First-principles data

La7SiBi2N2 (space group I4/mmm, tetragonal) was studied in r2SCAN+rVV10, where its states at the Fermi level equals 0.75 per eV per atom.
Within r2SCAN, Ba2Pd6GaSi (space group C2/m, monoclinic) is found to have a states at the Fermi level of 0.36 per eV per atom.
Within r2SCAN, Au2Zn3Ga (space group Pmc21, orthorhombic) is found to have a states at the Fermi level of 0.27 per eV per atom.
Within r2SCAN, Ti5Sn3S (space group P63/mcm) is found to have a states at the Fermi level of 0.61 per eV per atom.
Within r2SCAN, Sc2Ir3Al (space group P63/mmc, hexagonal) is found to have a states at the Fermi level of 0.39 per eV per atom.
Within r2SCAN+rVV10, Co3PtTe8 (space group C2/m, monoclinic) is found to have a states at the Fermi level of 0.40 per eV per atom.
Within r2SCAN, MnRuPdAl (space group F-43m, cubic) is found to have a states at the Fermi level of 0.54 per eV per atom.
Within r2SCAN, LaNi2Cu (space group R3m, rhombohedral) is found to have a states at the Fermi level of 0.70 per eV per atom.
LaAu5Ga2Sn (space group P4/mmm, tetragonal) was studied in r2SCAN, where its states at the Fermi level equals 0.38 per eV per atom.
Within r2SCAN, NiCuZn (space group C2/c, monoclinic) is found to have a states at the Fermi level of 0.39 per eV per atom.
Ba6Ge2ON (space group P21/c, monoclinic) was studied in r2SCAN+rVV10, where its states at the Fermi level equals 0.74 per eV per atom.
Within r2SCAN, LaPd2Pt (space group P4/mmm) is found to have a states at the Fermi level of 0.26 per eV per atom.
YMnSi2 (space group P21/m, monoclinic) was studied in r2SCAN, where its states at the Fermi level equals 0.40 per eV per atom.
Within r2SCAN, Tb6Mn23 (space group Fm-3m, cubic) is found to have a states at the Fermi level of 0.44 per eV per atom.
Ba2Mo3As3 (space group P-6m2, hexagonal) was studied in r2SCAN, where its states at the Fermi level equals 0.12 per eV per atom.
Ta2FeIr9 (space group P4/mmm, tetragonal) was studied in r2SCAN, where its states at the Fermi level equals 0.53 per eV per atom.
LaPd2In (space group P63/mmc) was studied in r2SCAN, where its states at the Fermi level equals 0.49 per eV per atom.
Within r2SCAN+rVV10, Sr2IrGa (space group R3m) is found to have a states at the Fermi level of 0.60 per eV per atom.
Within r2SCAN, Nb2Pd (space group Fmmm, orthorhombic) is found to have a states at the Fermi level of 0.66 per eV per atom.
Ti3NbN (space group Pm-3m, cubic) was studied in r2SCAN, where its states at the Fermi level equals 0.55 per eV per atom.
Within r2SCAN, TaPd7Pt4 (space group P-1, triclinic) is found to have a states at the Fermi level of 0.95 per eV per atom.
Within r2SCAN+rVV10, HfNbSe4 (space group P2/m, monoclinic) is found to have a states at the Fermi level of 0.39 per eV per atom.
Within r2SCAN, NiCuAu6 (space group I4/mmm, tetragonal) is found to have a states at the Fermi level of 0.41 per eV per atom.
Within r2SCAN, Ba3Mg4Pd4 (space group Immm, orthorhombic) is found to have a states at the Fermi level of 0.41 per eV per atom.